Computed values

At the r2SCAN+rVV10 level, Cs$_2$WTe$_4$ [P2$_1$/m, #11] shows a formation energy per atom of -0.62 eV/atom.
According to DFT (r2SCAN), SrAlHO$_2$ [P4/mmm, #123] has a formation energy per atom of -2.46 eV/atom.
According to DFT (r2SCAN), La$_3$Th [Pmmm, #47] has a formation energy per atom of 0.03 eV/atom.
At the rev-vdW-DF2 level, NeIn [P$\bar{3}$m1, #164] shows a formation energy per atom of 0.06 eV/atom.
According to DFT (PBEsol), CaSn [P4/mmm, #123] has a formation energy per atom of -0.67 eV/atom. When CaSn (Cmcm) is measured, the formation enthalpy is -38 kcal/mol, or -0.824 eV/atom (298 K).
According to DFT (PBEsol), CaNi$_2$Al$_2$ [I4/mmm, #139] has a formation energy per atom of -0.41 eV/atom.
At the r2SCAN+rVV10 level, calcium dichloride (CaCl$_2$) [Pbcn, #60] shows a formation energy per atom of -2.80 eV/atom. In experiments on CaCl2 (Pnnm), the formation enthalpy is -795.4 kJ/mol (298 K).
According to DFT (r2SCAN), GaSnSbO$_6$ [P312, #149] has a formation energy per atom of -1.77 eV/atom.
According to r2SCAN+rVV10, CsInSBr2 [Cmce] has a formation energy per atom of -1.33 eV/atom.
At the hybrid DFT (HSE06) level, AgSbTe2 [R-3m] shows a formation energy per atom of -0.11 eV/atom. Experimentally, AgSbTe2 (Fm-3m) has a formation enthalpy of -44.5 kJ/mol (298 K, EMF).
At the DFT (r2SCAN) level, LuOF [P21/c] shows a formation energy per atom of -4.15 eV/atom.
At the DFT (r2SCAN) level, BaAlSn [P3m1] shows a formation energy per atom of -0.56 eV/atom.